Formula & Symmetry & Case & Method & Remark & Result \\
\hline
GeH$_4$/amorphous InGaZnO$_4$ adsorption system with a bare substrate & - & coverage 0.86 per nm², intact & rev-vdW-DF2//r²SCAN+rVV10 & not checked against measurements; one small patch, and a learned potential made the glass & energy of adsorption, negative when adsorption is favorable -0.51 eV \\
diamond cubic silicon & - & sulfur-nickel pair (S$_\text{Si}$–Ni$_\text{i}$), net spin 0 μB at charge 0 and 1 μB at charge -1, in a metastable form at charge 0 & HISS & it has rearranged away from the named sites; such barriers missed their lab check, and real ones can be far lower & ΔE$_b$ for electron capture, q = 0 (classical, from potential energy curves along the configuration coordinate) 0.33 eV; nonradiative electron capture barrier in the Marcus approximation, charge state 0 before capture 0.31 eV; Marcus activation energy for hole capture by the defect in charge state -1 1.09 eV \\
molybdenum (Mo) & No. 229 & (110) cleavage through a layer of interstitial H, 3.56 H per nm² or 1 per 4 primitive cells of the plane, neutral cell, cut between atomic planes 2.23 Å apart & RPBE on rescaled r²SCAN geometries & - & change in relaxed cleavage energy per hydrogen atom (energy of segregation from the crystal to the cleaved surface, negative means embrittlement) -1.33 eV; change in relaxed work of separation ΔW$_{sep}$/W$_{sep}$,0 relative to the pure crystal -14.2 % \\
NH$_2$(ads) on bare monoclinic-phase HfO$_2$(001) & - & coverage 0.95 per nm², intact & r²SCAN+rVV10 & not checked against measurements; the surface is metastable, as it has a lower form & energy of adsorption, negative when adsorption is favorable -1.80 eV \\
hydroxylated m-ZrO$_2$($\bar{1}$11) with 4.5 bridging OH groups per nm² & - & reaction O-H* + GaMe3 → O-GaMe2* + CH4 (first ligand exchange), 1.33 nm² cell & HSE06-D3(BJ)//r²SCAN+rVV10 & r2SCAN+rVV10 missed its lab check on barriers & activation energy from the adsorbed state 1.08 eV; transition-state energy relative to the separated reactants -0.42 eV; reverse activation energy from the adsorbed products 0.98 eV \\
gaseous CFCl3 & - & name: trichlorofluoromethane & CCSD(T)//ωB97X-D3(BJ) & - & vertical ionisation energy (VIE) 11.79 eV \\
gaseous IrOI2 & - & name: diiodooxoiridium & ωB97M-V//ωB97X-D3(BJ) & - & Ir 5d character of the excess-electron orbital in the relaxed anion 46 %; I 5p character of the excess-electron orbital in the relaxed anion 29 %; O 2p character of the excess-electron orbital in the relaxed anion 24 %; r$_{rms}$ of the extra electron's orbital in the relaxed anion 2.0 angstrom \\
gaseous Fe(CO)3(NH3) & - & name: amminetricarbonyliron & PBE0-D3(BJ)//ωB97X-D3(BJ) & not checked against measurements & vertical ionisation energy (VIE) 7.07 eV; vertical first electron affinity 0.34 eV; electron affinity (adiabatic) 0.63 eV; vertical detachment energy (VDE) of the anion 1.12 eV \\
aqueous reaction of HF with Si(NHSiH$_3$)(NH$_2$)$_2$–NHSiH$_3$ (a molecular model of silicon nitride) to cleave the Si–N linkage & - & 3 further explicit waters, etchant at 1 mol/L, associative path & LC-ωPBE-D3(BJ)/SMD//B3LYP-D4 & this method missed its lab check; probably overstates the barrier, as another protonated group would leave first; ωB97M-V's Si-N barriers are far below those from measured etch rates & free energy of activation ΔG$_{act}$ (25 °C, max. rise from reactants or any prior minimum) 60.9 kJ mol⁻¹; decadic logarithm of the Eyring–Polanyi rate per bond in s⁻¹ at 25 °C with etchant at 1 mol dm⁻³ 2.1 \\
Al(CH$_3$)$_2$Br on the mixed aluminum/scandium-terminated Al$_3$Sc (111) surface & - & - & optB88-vdW//rev-vdW-DF2 & the same calculation in rev-vdW-DF2 missed its lab check on binding energies; some starts fell apart, so it may be short-lived & harmonic Gibbs free energy of adsorption at 10 Pa and 200 °C -0.17 eV; harmonic Gibbs free energy of adsorption at 10 Pa and 300 °C 0.09 eV; harmonic Gibbs free energy of adsorption at 10 Pa and 400 °C 0.36 eV \\
Co at the Σ11 (113)[1-10] symmetric tilt grain boundary in fcc Rh & - & one solute atom per 0.84 nm² & r2SCAN & this method missed its lab check & minimum segregation energy over all sites, relative to a substitutional site in bulk Rh (negative if bound) -0.09 eV \\
amorphous In-Ga-Zn-O (In:Ga:Zn = 4:2:3) & - & 24 Zn atoms, defect-free, quenched sample 3 & r²SCAN with semicore states & such values missed their lab check; a learned potential made the glass & mean absolute ⁶⁷Zn quadrupolar coupling constant C_Q over all sites 24.7 MHz; average magnitude of C_Q(⁶⁷Zn) for the 19 Zn atoms bonded to 4 O 22.1 MHz; average magnitude of C_Q(⁶⁷Zn) for the 3 Zn atoms bonded to 5 O 22.5 MHz \\
H at an interstitial site in a-Ga$_2$O$_3$ & - & 180-atom sample no. 4, Fermi level at the conduction band minimum, against ½H2 & HISS & a learned potential made the glass; not checked against measurements & formation energy of the most favorable site in the +1 charge state 0.12 eV; most-stable-site formation energy (charge -1, only hydridic H counted at -1) -0.57 eV \\
SiH(NMe2)3 adsorbed on amorphous SiO2 with 4.1 Si-CH3 per nm² & - & coverage 0.69 per nm², intact & ωB97M-V//r²SCAN+rVV10 & not checked against measurements; one small patch, and a learned potential made the glass & energy of adsorption, negative when adsorption is favorable -0.75 eV \\
amorphous In-Ga-Zn-O (In:Ga:Zn = 1:1:2) & - & O atom (bonded to 2 In and 2 Zn at 1.92 to 2.24 Å), defect-free, quenched sample 2 & LAK on r²SCAN geometries & such values missed their lab check; a learned potential made the glass & nuclear quadrupole coupling constant C_Q of ¹⁷O -1.49 MHz \\
single C dopant replacing a host atom 4.5 Å under the Ti(0001) surface & - & C relaxes off the site & BEEF-vdW on rescaled rev-vdW-DF2 geometries & the same calculation in rev-vdW-DF2 missed its lab check on pure metals; magnetic, but relaxed without spin; metastable, as a structure with a displaced host atom lies over 1 eV lower & E$_{sub}$ (C from CH$_4$(g) − 2 H$_2$(g), Ti to Ti(s)) 2.47 eV \\
gaseous CrOF2 & - & name: difluorooxochromium & CCSD(T)//ωB97X-D3(BJ) & not checked against measurements; spin-contaminated & vertical ionisation energy (VIE) 11.75 eV; adiabatic ionisation energy 11.21 eV \\
Nb(110) with its terrace covered by 0.8 Cl per nm² & - & etch step *NbOCl + *Cl → NbOCl2(g) (the Nb is an adatom, and takes Cl from the terrace), 1.23 nm² cell & r²SCAN+rVV10 & not checked against measurements & ΔE$_r$ for forming the adsorbed products, before they desorb 0.31 eV \\
gas-phase dissociation CoCp(NH3)⁺ → Co(NH3) + Cp⁺ & - & - & ωB97M-V//ωB97X-D3(BJ) & not checked against measurements; a ground state's spin is unsure & 0 K dissociation energy 6.04 eV \\
gas-phase reaction P(SMe)3 → P(SMe)2 + SMe & - & - & ωB97M(2)//PBE0-D3(BJ) & not checked against measurements & bond dissociation enthalpy (BDE) at 298 K 258.9 kJ mol⁻¹ \\
polar Pca2₁ phase of HfO$_2$ with 12.5 cat.% Ga and 12.5 cat.% Ta & - & stress-free, one quasi-random Hf24Ga4Ta4O64 cell, uniform polarization reversal with the polar and spacer layers swapping roles & r²SCAN+rVV10 & not checked against measurements & ferroelectric switching barrier 29.9 meV per formula unit; ΔE between final and initial polarization states, E$_{final}$ − E$_{initial}$, with dopants kept on their original sites 12.6 meV per formula unit; spontaneous polarization P$_s$ (half the switched charge along c) 44.2 μC/cm² \\
lone Cu adatom on an Ta-doped Cu(111) surface (1/4 of top-layer sites substituted) & - & - & transition-state theory on RPBE with r²SCAN+rVV10's prefactor & not checked against measurements; the added element's arrangement is assumed & adatom hop rate per path along the easy diffusion direction at 25 °C 5.3e+09 s⁻¹; adatom hop rate per path along the easy diffusion direction at 100 °C 1.9e+10 s⁻¹; adatom hop rate per path along the easy diffusion direction at 250 °C 8.2e+10 s⁻¹ \\
the gas-phase ion-pair formation e⁻ + SnMe3(CF3) → SnMe2(CF3)⁺ + CH3⁻ + e⁻ & - & - & B2GP-PLYP-D3(BJ)//ωB97X-D3(BJ) & not checked against measurements & 0 K thermochemical threshold energy 10.13 eV \\
EtSH adsorbed on a free monolayer of WS2 & - & coverage 0.72 per nm², intact & HSE06-D3//r²SCAN+rVV10 & not checked against measurements & energy of adsorption, negative when adsorption is favorable -0.50 eV \\